DFT results

a free-standing (100) slab of antipolar orthorhombic (Pbca) HfO₂ with 6 cation layers (planes indexed using lattice constants 10.0, 5.2, 5.0 Å, after adsorption of 1 H₂O on each face of the 26 Å² cell) was studied in r2SCAN+rVV10 (remark: not checked against measurements; sensitive to the arrangement of H; the k-mesh can miss a band edge), where its mean ionization potential (IP) of the top and bottom surfaces equals 6.81 eV, its electron affinity averaged over both surfaces equals 2.06 eV and its calculated band gap (counting any surface states) equals 4.76 eV.

a Pca2_1 ZrO₂ (010) slab in vacuum (6 cation layers) (P ∥ c, 1 × (O → 2 Cl) per face, 27 Å² cell) was studied in one-shot HSE06 on r2SCAN+rVV10 orbitals and geometries (remark: this method missed its lab check; the k-mesh can miss a band edge), where its ionization energy from the bulk VBM averaged over both surfaces equals 9.66 eV.

Within one-shot HSE06 on r2SCAN+rVV10 orbitals and geometries, a Pca2_1 Hf₀.₅Zr₀.₅O₂ (011) slab in vacuum (4 cation layers) ([001] polar axis, Hf and Zr on alternating atomic planes, pristine surfaces) (remark: not checked against measurements; it may have no barrier to the lower form; only metastable; the k-mesh can miss a band edge) is found to have an ionization potential (IP) on the positive-polarization side of 6.57 eV, an E_vac − E_VBM at the negative polar surface of 7.07 eV, an electron affinity of the positive polar surface of 1.45 eV, an EA (negative polar face) of 1.95 eV and a calculated band gap (counting any surface states) of 5.12 eV.

Within r2SCAN+rVV10, a free-standing rock-salt (Fm-3m) ZnO(100) slab with 12 cation layers (without adsorbed species) (remark: not checked against measurements; the k-mesh can miss a band edge) is found to have a mean ionization potential (IP) of the top and bottom surfaces of 5.26 eV, an electron affinity averaged over both surfaces of 3.83 eV and a calculated band gap (counting any surface states) of 1.43 eV.

a free-standing (110) film of 4 cation layers cut from rutile (P42/mnm) TiO2 (2×1 cell, with 5 H2O taken up on each face per 38 Å² cell) was studied in one-shot HSE06 on r2SCAN+rVV10 orbitals and geometries (remark: not checked against measurements; some molecules are loosely bound and turn easily; sensitive to the arrangement of H; the k-mesh can miss a band edge), where its mean ionization potential (IP) of the top and bottom surfaces equals 7.47 eV.

an unsupported w-GaN(0001) film (P6_3mc, 6 cation layers) (3 each of F⁻ and H⁺ adsorbed on the positive and negative surfaces, respectively, per 2×2 cell of 35 Å²) was studied in one-shot HSE06 on r2SCAN+rVV10 orbitals and geometries (remark: not checked against measurements; sensitive to the arrangement of H; the k-mesh can miss a band edge), where its ionization potential (IP) on the positive-polarization side equals 8.15 eV, its E_vac − E_VBM at the negative polar surface equals 4.79 eV, its electron affinity of the positive polar surface equals 4.98 eV, its EA (negative polar face) equals 1.62 eV and its calculated band gap (counting any surface states) equals 3.17 eV.

Within r2SCAN+rVV10, a free-standing (01-11) film of 6 cation layers cut from hexagonal (P-3m1) La2O3 (indexed on a 3.9 × 3.9 × 6.1 Å cell, 2×1 cell, with 1 × (O replaced by 2 F) on each face per 55 Å² cell) (remark: the same calculation in HSE06 missed its lab check; the k-mesh can miss a band edge) is found to have an ionization energy from the bulk VBM averaged over both surfaces of 5.94 eV.